In0.0625Al0.9375As0.25Sb0.75/In0.125Ga0.875As0.3125Sb0.6875, (110) orientation, at the in-plane lattice constant of GaSb by HSE06 + SOC => Ec(In0.125Ga0.875As0.3125Sb0.6875) - Ec(In0.0625Al0.9375As0.25Sb0.75) -0.842 eV, Ev(In0.0625Al0.9375As0.25Sb0.75) - Ev(In0.125Ga0.875As0.3125Sb0.6875) -0.425 eV, calculated bandgap of In0.0625Al0.9375As0.25Sb0.75 1.486 eV, calculated bandgap of In0.125Ga0.875As0.3125Sb0.6875 0.218 eV
LaScO3/SrZr0.25Sn0.75O3, (001) orientation, at the in-plane lattice constant of LaScO3 by a dielectric-dependent hybrid + SOC (remark: this method failed a lab check: barrier for electrons) => Ec(SrZr0.25Sn0.75O3) - Ec(LaScO3) -1.396 eV
Si0.875Sn0.125/Si, (001) orientation, at the in-plane lattice constant of Si0.5Ge0.5 by HSE06 + SOC => Ec(Si) - Ec(Si0.875Sn0.125) -0.280 eV, Ev(Si0.875Sn0.125) - Ev(Si) 0.229 eV, calculated bandgap of Si0.875Sn0.125 0.844 eV, calculated bandgap of Si 0.793 eV
Ge/AlAs0.6875P0.3125 on ZnSe(110) by HSE06 + SOC (remark: this method failed a lab check: barrier for electrons) => Ec(AlAs0.6875P0.3125) - Ec(Ge) -0.092 eV
KTaO3/PbTiO3 on SrTiO3(001) by a dielectric-dependent hybrid + SOC (remark: this method failed a lab check: barrier for electrons) => Ec(PbTiO3) - Ec(KTaO3) -0.133 eV
AgNb0.75Sb0.25O3/LaAl0.75Sc0.25O3, (001) orientation, at the in-plane lattice constant of SrTiO3 by a dielectric-dependent hybrid + SOC (remark: this method failed a lab check: barrier for electrons) => Ec(LaAl0.75Sc0.25O3) - Ec(AgNb0.75Sb0.25O3) 3.050 eV
GaAs0.75Sb0.25/In0.5Al0.5As, (110) orientation, at the in-plane lattice constant of GaAs0.625Sb0.375 by HSE06 + SOC => Ec(In0.5Al0.5As) - Ec(GaAs0.75Sb0.25) 0.286 eV, Ev(GaAs0.75Sb0.25) - Ev(In0.5Al0.5As) 0.501 eV, calculated bandgap of GaAs0.75Sb0.25 0.694 eV, calculated bandgap of In0.5Al0.5As 1.482 eV
KTaO3/CaSnO3, (001) orientation, at the in-plane lattice constant of KTaO3 by a dielectric-dependent hybrid + SOC (remark: this method failed a lab check: barrier for electrons) => Ec(CaSnO3) - Ec(KTaO3) 0.436 eV